DFT-r2SCAN gives Ni4CuAl5 (P4/mmm, tetragonal) a lightness (L*) of 75, a CIELAB red-green coordinate a* of -9, a CIE b* of -4 and a CIELAB chroma C* of 10. DFT-r2SCAN gives HfTi2Si2 (P4/mbm, tetragonal) a lightness (L*) of 75, a CIELAB red-green coordinate a* of 1, a CIE b* of 4 and a CIELAB chroma C* of 4. DFT-r2SCAN predicts that SrMgNi4 (F-43m, cubic) has a lightness (L*) of 82, a CIELAB red-green coordinate a* of -1, a CIE b* of 11 and a CIELAB chroma C* of 11. DFT-r2SCAN predicts that SrLa3Ru (Pm-3m, cubic) has a lightness (L*) of 76, a CIELAB red-green coordinate a* of -3, a CIE b* of -2 and a CIELAB chroma C* of 3. DFT-r2SCAN gives Sr2PtCu3Ga4 (P-4m2, tetragonal) a lightness (L*) of 87, a CIELAB red-green coordinate a* of 1, a CIE b* of 7 and a CIELAB chroma C* of 7. DFT-r2SCAN gives Pd7Te (Fm-3m, cubic) a lightness (L*) of 85, a CIELAB red-green coordinate a* of -2, a CIE b* of 7 and a CIELAB chroma C* of 7. DFT-r2SCAN gives LaMg4Zn2 (P4_2/mnm, tetragonal) a lightness (L*) of 88, a CIELAB red-green coordinate a* of -1, a CIE b* of 8 and a CIELAB chroma C* of 8. r2SCAN+rVV10 predicts that SnBi (C2/m, monoclinic) has a lightness (L*) of 94, a CIELAB red-green coordinate a* of 0.00, a CIE b* of 1 and a CIELAB chroma C* of 1. DFT-r2SCAN gives IrO2 (Pa-3) a lightness (L*) of 52, a CIELAB red-green coordinate a* of 15, a CIE b* of 3 and a CIELAB chroma C* of 16. DFT-r2SCAN predicts that La3Au2In3 (P-62m, hexagonal) has a lightness (L*) of 80, a CIELAB red-green coordinate a* of 0.00, a CIE b* of 10 and a CIELAB chroma C* of 10. DFT-r2SCAN gives SrGa6 (P4/mmm) a lightness (L*) of 84, a CIELAB red-green coordinate a* of 1, a CIE b* of 3 and a CIELAB chroma C* of 3. DFT-r2SCAN predicts that Zr4Fe5Al (P4/mmm, tetragonal) has a lightness (L*) of 78, a CIELAB red-green coordinate a* of 2, a CIE b* of 0.00 and a CIELAB chroma C* of 2. DFT-r2SCAN gives YAgSn2 (P4/mmm, tetragonal) a lightness (L*) of 84, a CIELAB red-green coordinate a* of 1, a CIE b* of 3 and a CIELAB chroma C* of 3. r2SCAN+rVV10 gives La6P2NTe3 (C2/m, monoclinic) a lightness (L*) of 58, a CIELAB red-green coordinate a* of -4, a CIE b* of -3 and a CIELAB chroma C* of 5. DFT-r2SCAN gives ZrNb2Ge (Cmcm, orthorhombic) a lightness (L*) of 79, a CIELAB red-green coordinate a* of 1, a CIE b* of 4 and a CIELAB chroma C* of 4. DFT-r2SCAN gives ScZr4In5 (P4/mmm) a lightness (L*) of 74, a CIELAB red-green coordinate a* of 2, a CIE b* of 0.00 and a CIELAB chroma C* of 2. DFT-r2SCAN gives Y2ZnGa9 (P4/mmm, tetragonal) a lightness (L*) of 90, a CIELAB red-green coordinate a* of 0.00, a CIE b* of -1 and a CIELAB chroma C* of 1. DFT-r2SCAN gives Pt9Ag3B5 (P-62m, hexagonal) a lightness (L*) of 79, a CIELAB red-green coordinate a* of -1, a CIE b* of 5 and a CIELAB chroma C* of 5. DFT-r2SCAN predicts that Hf6N5 (C2/m, monoclinic) has a lightness (L*) of 86, a CIELAB red-green coordinate a* of -2, a CIE b* of 3 and a CIELAB chroma C* of 4. DFT-r2SCAN gives Zr6MnSe2 (P-62m, hexagonal) a lightness (L*) of 80, a CIELAB red-green coordinate a* of -1, a CIE b* of 4 and a CIELAB chroma C* of 4. DFT-r2SCAN predicts that MnNiZn (Imm2, orthorhombic) has a lightness (L*) of 72, a CIELAB red-green coordinate a* of 1, a CIE b* of -7 and a CIELAB chroma C* of 7. DFT-r2SCAN gives HoVB4 (Pbam, orthorhombic) a lightness (L*) of 74, a CIELAB red-green coordinate a* of -1, a CIE b* of 1 and a CIELAB chroma C* of 1. DFT-r2SCAN predicts that Sr3GaAlSn2 (Imm2, orthorhombic) has a lightness (L*) of 73, a CIELAB red-green coordinate a* of -2, a CIE b* of -3 and a CIELAB chroma C* of 3. DFT-r2SCAN gives Y3GaC (Pm-3m) a lightness (L*) of 73, a CIELAB red-green coordinate a* of 3, a CIE b* of -7 and a CIELAB chroma C* of 8.